Computed values

- BaSrCu2O4 (Amm2): r2SCAN √⟨u²⟩ per Cartesian component for Ba at 0 K 0.035 Å, √⟨u²⟩ per Cartesian component for Sr at 0 K 0.042 Å, √⟨u²⟩ per Cartesian component for Cu at 0 K 0.041 Å, √⟨u²⟩ per Cartesian component for O at 0 K 0.062 Å
- Cu3Si (Pmmn, #59): r2SCAN √⟨u²⟩ per Cartesian component for Cu at 0 K 0.044 Å, √⟨u²⟩ per Cartesian component for Si at 0 K 0.050 Å
- LiSr3OsO6 (R-3c): r2SCAN √⟨u²⟩ per Cartesian component for Li at 0 K 0.102 Å, √⟨u²⟩ per Cartesian component for Sr at 0 K 0.038 Å, √⟨u²⟩ per Cartesian component for Os at 0 K 0.026 Å, √⟨u²⟩ per Cartesian component for O at 0 K 0.059 Å
- stannite Cu2ZnSiTe4: r2SCAN+rVV10 √⟨u²⟩ per Cartesian component for Cu at 0 K 0.051 Å, √⟨u²⟩ per Cartesian component for Zn at 0 K 0.050 Å, √⟨u²⟩ per Cartesian component for Si at 0 K 0.050 Å, √⟨u²⟩ per Cartesian component for Te at 0 K 0.039 Å